formula, symmetry, system, theory, remark, result
β-Si₃N₄, P6₃/m, "Fe in an interstitial position, charge -2, spin 1, about Cs symmetry, nucleus: N with 4 Si at 1.80 to 1.89 Å, 2.78 Å from the atom with the most spin", DD-PBE0 on HSE06 geometries, "the sign means little, as η is near 1", CQ(¹⁴N) -1.33 MHz
wurtzite GaN, P63mc, "Li on Ga's site, charge +1, spin 3/2, about Cs symmetry, nucleus: N with 3 Ga at 1.95 Å and 1 Li at 2.20 Å, with the most spin, mean of 3 alike", r2SCAN on HSE06 geometries, "a lower, rearranged state exists; the ground state is unsure", CQ(¹⁴N) 2.30 MHz; Voronoi spin population of the atom 0.566 electrons
zinc oxide (ZnO), -, "N in an interstitial position, charge +1, spin 1, about Cs symmetry, nucleus: N with 1 O at 1.25 Å and 2 Zn at 2.07 Å, part of the defect and with the most spin", r2SCAN on HSE06 geometries, -, CQ(¹⁴N) 2.13 MHz; Voronoi spin population of the atom 1.121 electrons
Si, -, "Ge on a lattice site adjacent to N in an interstitial position, charge 0, spin 1/2, about Cs symmetry, nucleus: N with 3 Si at 1.73 to 1.77 Å, part of the defect, 1.73 Å from the atom with the most spin", DD-PBE0 on HSE06 geometries, -, CQ(¹⁴N) -2.40 MHz; Voronoi spin population of the atom 0.018 electrons
Si₂N₂O, Cmc2₁, "B-for-Si substitution adjacent to H in an interstitial position, charge -1, spin 1/2, about C1 symmetry, nucleus: N with 3 Si at 1.72 Å, 2.63 Å from the atom with the most spin", r2SCAN on HSE06 geometries, this charge is never the stable one, CQ(¹⁴N) -2.17 MHz; Voronoi spin population of the atom 0.029 electrons
rutile GeO2, P42/mnm, "N on O's site, charge 0, spin 1/2, about C2v symmetry, nucleus: N with 3 Ge at 1.91 to 1.93 Å, part of the defect and with the most spin", r2SCAN on HSE06 geometries, -, CQ(¹⁴N) 3.69 MHz; Voronoi spin population of the atom 0.879 electrons
wurtzite AlN, P63mc, "B on Al's site, charge +1, spin 1/2, about Cs symmetry, nucleus: N with 3 Al at 1.88 to 1.90 Å, with the most spin", r2SCAN on HSE06 geometries, -, CQ(¹⁴N) 5.66 MHz; Voronoi spin population of the atom 0.786 electrons
BN, F4̄3m, "boron–nitrogen divacancy, charge +2, spin 1, about C3v symmetry, nucleus: N with 4 B at 1.56 to 1.58 Å, 2.47 Å from the atom with the most spin, mean of 3 alike", r2SCAN on HSE06 geometries, -, CQ(¹⁴N) 0.17 MHz; Voronoi spin population of the atom 0.035 electrons
indium gallium zinc oxide (InGaZnO₄), P2/m, "Li-for-Zn substitution adjacent to a N-for-O substitution, Ga and Zn ordered in rows, charge -1, spin 1/2, on the O site with 2 Ga and 2 Zn at a mean 2.03 Å, about Cs symmetry, nucleus: N with 2 Ga at 1.90 Å and 1 Zn at 1.96 Å, part of the defect and with the most spin", r2SCAN on HSE06 geometries, -, CQ(¹⁴N) 4.14 MHz; Voronoi spin population of the atom 0.865 electrons
low quartz (SiO₂), -, "B-for-Si substitution adjacent to a N-for-O substitution, charge -1, spin 1/2, about C1 symmetry, nucleus: N with 1 B at 1.53 Å and 1 Si at 1.69 Å, part of the defect and with the most spin", r2SCAN on HSE06 geometries, -, CQ(¹⁴N) 5.67 MHz; Voronoi spin population of the atom 0.864 electrons
4H-SiC, P6₃mc, "N in an interstitial position adjacent to N in an interstitial position, 4H polytype, charge -1, spin 1/2, about C1 symmetry, nucleus: N with 1 C at 1.40 Å and 2 Si at 1.68 to 1.76 Å, part of the defect, 2.17 Å from the atom with the most spin", r2SCAN on HSE06 geometries, this charge is never the stable one, CQ(¹⁴N) 2.34 MHz; Voronoi spin population of the atom 0.075 electrons
β-Ga2O3, C2/m, "F on O's site next to N on O's site, charge +1, spin 1/2, on the O site with 3 Ga at a mean 1.91 Å and the O site with 3 Ga at a mean 1.87 Å, about C1 symmetry, nucleus: N with 3 Ga at 1.89 to 1.93 Å, part of the defect and with the most spin", r2SCAN on HSE06 geometries, -, CQ(¹⁴N) 3.94 MHz; Voronoi spin population of the atom 0.870 electrons